DFT results

## trigonal Au2 Br2 Cl1 Na1 (space group No. 156), at 1 GPa
HSE03 results
calculated band gap: 0.85 eV

## PbSi2N4 (space group I-42d)
HSE06@PBE results
calculated band gap: 1.94 eV

## Mo2 S1 Se3, ultrathin sheet, +0.75% biaxial strain in its plane
HSE06@PBE results
calculated band gap: 2.09 eV

## cadmium mercury bromide CdHgBr4, ultrathin sheet, +3.2% uniaxial strain in its plane, at right angles to a shortest lattice vector, other dimensions held
PBE+D3(BJ) results
calculated band gap: 2.07 eV

## trigonal indium scandium nitride InScN2 (space group No. 156), P3m1 order with 38% unlike pairs
PBE0 results
calculated band gap: 2.76 eV

## monoclinic zinc indium aluminum oxide Zn2InAl3O8 (space group No. 8), -4.5% biaxial strain in the (010) plane
r2SCAN meta-GGA results
calculated band gap: 2.87 eV

## trigonal tungsten chromium nitride WCrN2 (space group No. 164)
DFT (PBEsol) results
remark: doubtful
calculated band gap: 0.00 eV

## spherocobaltite (cobalt(II) carbonate)
LAK results
calculated band gap: 1.76 eV